Simulation summary

Formula	System	Method	Remark	Result
Cu(P(CH3)3)Cp adsorbed on Al-terminated θ-CuAl2(001) precovered with 6.0 C2H5 per nm²	1.83 nm² cell	rev-vdW-DF2	this method missed its lab check on clean surfaces; the search may have missed a lower arrangement of the layer	formation energy (against Cu(P(CH3)3)Cp(g)) -0.58 eV
cyclo[CCHCHCHCH] adsorbed on Al-terminated RuAl(100) precovered with 3.7 I per nm²	1.07 nm² cell	rev-vdW-DF2	this method missed its lab check on clean surfaces	formation energy referenced to gas-phase CH4 and H2 5.60 eV; adsorption energy difference from the bare surface (positive if weaker) 0.28 eV
substitutional Hf on the Si site near the Si(001) surface covered with HfO2	0.4 Å into the amorphous HfO2 from interface 2, the lower (001) face of Si against HfO2, at a site bonded to 2 O + 2 Si, Fermi level at the VBM of Si, against hcp Hf and Si	hybrid DFT (HSE06)	one site in one model; includes a wider rearrangement of the stack; not converged with the cell's size; a hybrid's energy for a metal is a doubtful reference; not checked against measurements	formation energy for a defect charge of +2 -0.74 eV
W(cyclo[CCHCHCHCHCH]) adsorbed on W(110)	-	optB88-vdW//rev-vdW-DF2	the same calculation in rev-vdW-DF2 missed its lab check; an adsorbate's ring lies on the surface, and has nearly left its metal	formation energy with W(s), CH4(g) and H2(g) as reference states 5.47 eV
BH2 adsorbed on Mo(321) precovered with 3.6 N(CH3)2 per nm²	1.11 nm² cell	optB88-vdW//rev-vdW-DF2	the same calculation in rev-vdW-DF2 missed its lab check on clean surfaces; the layer rearranges into a higher form than its reference, and a lower one may exist	formation energy referenced to gas-phase BH3 and H2 -2.17 eV; adsorption energy difference from the bare surface (positive if weaker) 0.36 eV
SiH2I adsorbed on Si-terminated PtSi(011) (axes b < a < c) precovered with 15.8 Si per nm²	1.58 nm² cell	RPBE//rev-vdW-DF2	the same calculation in rev-vdW-DF2 missed its lab check on clean surfaces; the surface itself rearranges; the layer rearranges into a lower form than its reference; the search may have missed a lower arrangement of the layer	formation energy w.r.t. SiH4(g) + HI(g) + H2(g) -1.09 eV; adsorption energy difference from the bare surface (positive if weaker) 0.14 eV
CHCHNH2 adsorbed on Co/Si-terminated CoSi2(110)	-	rev-vdW-DF2	this method missed its lab check	formation energy w.r.t. CH4(g) + NH3(g) + H2(g) 1.59 eV
O-vacancy defect in a-In-Sn-Zn-O of metal composition In:Sn:Zn = 4:1:1 (atomic)	mean over sites, Fermi level at the conduction band minimum, against ½O2	HSE06 (relaxed in HSE06)	a learned potential made the glass; not checked against measurements; some of its traps are shallow in r2SCAN, and may ionise in a larger cell; at some sites another trap is over 1 eV lower	energy of formation for charge state 0 3.19 eV
Hf(CpH)(NH2) adsorbed on Hf/N-terminated HfN(100)	-	rev-vdW-DF2	this method missed its lab check	formation energy (reference phases: Hf(s), CH4(g), NH3(g), H2(g)) 3.31 eV
CHCHCHCHCC_ads on rhodium (100)	-	rev-vdW-DF2	this method missed its lab check	formation energy referenced to gas-phase CH4 and H2 5.17 eV
O vacancy near an interface of the Hf0.5Zr0.5O2/SiO2/Si(001) stack	0.1 Å into the amorphous Hf0.5Zr0.5O2 from interface 2, the first interface of SiO2 with Hf0.5Zr0.5O2, at a site bonded to 1 Si + 2 Zr, Fermi level at the VBM of Si, against O2 molecules	HISS	one site in one model; not converged with the cell's size; not checked against measurements	formation energy for a defect charge of 0 5.99 eV; formation energy for a defect charge of -1 7.51 eV
CHOH adsorbed on Ru(0001) precovered with 2.0 CH2CHCHCH2 per nm²	1.02 nm² cell	optB88-vdW//rev-vdW-DF2	the same calculation in rev-vdW-DF2 missed its lab check on clean surfaces; an adsorbed state may be short-lived	formation energy w.r.t. CH4(g) + H2O(g) + H2(g) 1.34 eV; adsorption energy difference from the bare surface (positive if weaker) 0.18 eV
C2H5 adsorbed on the Al-terminated Ni2Al3(10-11) surface	-	r2SCAN+rVV10//rev-vdW-DF2	the same calculation in rev-vdW-DF2 missed its lab check	formation energy referenced to gas-phase CH4 and H2 0.55 eV
near-interfacial oxygen vacancy in the HfSiO4/Si(001) system	2.9 Å into the amorphous HfSiO4 from interface 2, the lower (001) face of Si against HfSiO4, at a site bonded to 3 Hf, Fermi level at the VBM of Si, against O2 molecules	HISS	one site in one model; includes a wider rearrangement of the stack; not converged with the cell's size; a lower structure may be missing; not checked against measurements	formation energy for a defect charge of +2 3.84 eV
AlH(CH3) adsorbed on Al/Ni-terminated NiAl(110) precovered with 3.0 (EtCp) per nm²	1.64 nm² cell	r2SCAN+rVV10//rev-vdW-DF2	the same calculation in rev-vdW-DF2 missed its lab check on clean surfaces; an adsorbed state may be short-lived	formation energy from bulk Al and gaseous CH4 -0.36 eV
near-interface arsenic vacancy in the Al2O3/Ga-terminated GaAs(001) stack	7.6 Å into the GaAs from interface 1, the upper cation-terminated (001) face of GaAs against Al2O3, at a site bonded to 4 Ga, Fermi level at the VBM of GaAs, against grey As	HISS	one site in one model; the defect moves or rebonds away from this site; not converged with the cell's size; not checked against measurements	formation energy for a defect charge of -2 6.59 eV; formation energy for a defect charge of -3 7.26 eV
O_i point defect near the interface of a-La2O3 on a-SiO2	4.4 Å into the amorphous La2O3 from interface 1, bonded to 2 La + 1 Si at charge +2, bonded to 2 La + 1 Si at charge -2, Fermi level at the VBM of amorphous La2O3, against O2 molecules	DFT (r2SCAN)	one site in one model; the defect moves or rebonds away from this site; its depth differs with its charge; not checked against measurements	formation energy for a defect charge of +2 -1.48 eV
O_i defect in amorphous In-Zn oxide, cation ratio In:Zn = 1:3	at a site where it rests at charge 0 as a peroxide ion, with O bonded to Zn at 1.94 Å, Zn at 2.08 Å, Zn at 2.15 Å, and O bonded to Zn at 1.99 Å, Zn at 2.14 Å, Zn at 2.29 Å, Fermi level at the conduction band minimum, against ½O2	hybrid DFT (HSE06)	a learned potential made the glass; not checked against measurements, and a related check on crystals missed; one site in one model; includes a lasting rearrangement of the glass	energy of formation for charge state -2 -0.29 eV
oxygen interstitial (O_i) in amorphous In2O3	at a site where it rests at charge 0 as a peroxide ion, with O bonded to In at 2.12 Å, In at 2.20 Å, and O bonded to In at 2.17 Å, In at 2.21 Å, Fermi level at the conduction band minimum, against ½O2	DD-PBE0	a learned potential made the glass; not checked against measurements, and a related check on crystals missed; one site in one model; includes a lasting rearrangement of the glass	energy of formation for charge state -2 -0.94 eV
interstitial C atom close to the interface between SiO2 and 4H-SiC(1-100)	1.0 Å into the amorphous SiO2 from interface 2, bonded to 1 C + 1 O at charge +2, bonded to 1 C + 1 O + 1 Si at charge -2, Fermi level at the VBM of 4H-SiC, against graphite	HISS	one site in one model; not checked against measurements	formation energy for a defect charge of +2 0.28 eV; formation energy for a defect charge of +1 0.82 eV; formation energy for a defect charge of -1 5.64 eV
SiH2I adsorbed on Co/Si-terminated CoSi(100) precovered with 20.5 Co per nm²	1.17 nm² cell	RPBE//rev-vdW-DF2	the same calculation in rev-vdW-DF2 missed its lab check on clean surfaces; an adsorbed state may be short-lived	formation energy w.r.t. SiH4(g) + HI(g) + H2(g) -2.17 eV; adsorption energy difference from the bare surface (positive if weaker) -0.38 eV
CCHCC(O)CH2CH2CC_ads on iridium (100)	-	RPBE//rev-vdW-DF2	the same calculation in rev-vdW-DF2 missed its lab check	formation energy w.r.t. CH4(g) + H2O(g) + H2(g) 10.52 eV
O vacancy near the interface of amorphous Al2O3 on one-layer MoS2	5.2 Å into the amorphous Al2O3 from interface 1, at a site bonded to 3 Al, Fermi level at the VBM of monolayer MoS2, against O2 molecules	HSE06+D3(BJ)	one site in one model; not converged with the cell's size; a lower structure may be missing; not checked against measurements	formation energy for a defect charge of +2 -0.16 eV
interstitial H near the interface of ZrO2/SiO2 on Si(001)	0.7 Å into the amorphous SiO2 from interface 1, the upper (001) face of Si against SiO2, bonded to 2 Si at charge +1, bonded to 1 Zr at charge -1, Fermi level at the VBM of Si, against H2 molecules	HISS	one site in one model; its rebonding leaves an atom further out short of a bond; not checked against measurements	formation energy for a defect charge of 0 1.23 eV